When AgLaBaO3 (P21/m) is calculated with r²SCAN, the per-atom electron population of the occupied Ag(4d) states is 9.7, the Ag 4d-band center vs. VBM (occupied states) is -2.57 eV, the per-atom electron population of the occupied Ba(5p) states is 5.9, the Ba 5p-band center vs. VBM (occupied states) is -10.84 eV, the per-atom electron population of the occupied La(5d) states is 1.2 and the La 5d-band center vs. VBM (occupied states) is -1.81 eV.
We ran r²SCAN+U on CrCuNa2F7 (Pnma) and found that its avg. Bader vol. (Na) is 8.9 Å^3, its avg. Bader vol. (Cu) is 8.6 Å^3, its avg. Bader vol. (Cr) is 7.6 Å^3 and its avg. Bader vol. (F) is 14.7 Å^3.
When AlMgRbSb2 (C2/m) is calculated with r²SCAN+rVV10, the V/N is 32 A^3/atom.
We ran r²SCAN+rVV10 on CsCl-type CsBr (Pm-3m) and found that its electron effective mass m* is 0.47 m₀.
When PuScAcO6 (P-31c) is calculated with r²SCAN, the ab-plane hole mass is 11 m₀ and the effective mass of holes in the c direction is 11 m₀.
We ran r²SCAN on K4Ti2(O2)2F8·H2O (C2/c) and found that its formation energy per atom is -2.7 eV atom⁻¹.
We ran HSE06 on In2HoCsBr6 (R3) (remark: 4f levels left out) and found that its computed bandgap is 3.9 eV.
We ran r²SCAN on SnInRh2 (P4/mmm) and found that its per-atom electron population of the occupied Rh(4d) states is 8.5, its EF-referenced center of mass of the occupied Rh 4d partial DOS is -2.74 eV, its per-atom electron population of the occupied In(5s) states is 1.0, its EF-referenced center of mass of the occupied In 5s partial DOS is -7.17 eV, its per-atom electron population of the occupied In(5p) states is 2.0 and its EF-referenced center of mass of the occupied In 5p partial DOS is -4.60 eV.
We ran r²SCAN on TiCu2Te3 (C2/m) and found that its plasma frequency is 0.27 eV, its Fermi velocity vF (rms) is 1.73 ×10⁵ m/s, its minimum plasma frequency is 0.14 eV, its ħω_p (max) is 0.41 eV and its ρλ product along the best axis is 679 ×10⁻¹⁶ Ω m².
When SnGaAg2Ba (Imm2) is calculated with r²SCAN, the V/N is 25 A^3/atom.
When Ga4BaSb2O12 (I4/m) is calculated with r²SCAN, the elastic constant C11 is 179 GPa, the elastic constant C12 is 141 GPa, the elastic constant C13 is 102 GPa, the elastic constant C33 is 341 GPa, the elastic constant C44 is 77.1 GPa and the elastic constant C66 is 59.8 GPa.
We ran r²SCAN on NiAs-type VP (P63/mmc) and found that its ρλ along the worst axis is 31.4 ×10⁻¹⁶ Ω m².
We ran r²SCAN on Ti3Dy2Si4 (P41212) and found that its net non-4f magnetic moment is 1.38 μB per formula unit, its magnetization excluding 4f moments is 0.10 T and its degree of spin polarisation at the Fermi energy in per cent (4f moments omitted) is -6.
When CoC4O4·4H2O (C2/c) is calculated with HSE06, the computed bandgap is 3.4 eV.
We ran r²SCAN on Nb3ScBa4O12 (Im-3m) and found that its per-atom electron population of the occupied Ba(5p) states is 5.9, its EF-referenced center of mass of the occupied Ba 5p partial DOS is -13.74 eV, its per-atom electron population of the occupied Sc(3d) states is 1.3, its EF-referenced center of mass of the occupied Sc 3d partial DOS is -5.24 eV, its per-atom electron population of the occupied Nb(4d) states is 2.8 and its EF-referenced center of mass of the occupied Nb 4d partial DOS is -5.69 eV.
When MnK2I2Cl2 (C2/m) is calculated with r²SCAN+U+rVV10, the ΔE_hull is 42 meV/atom, the mass density is 3.32 g/cm^3 and the energy of formation including the spin-orbit interaction is -1.630 eV atom⁻¹.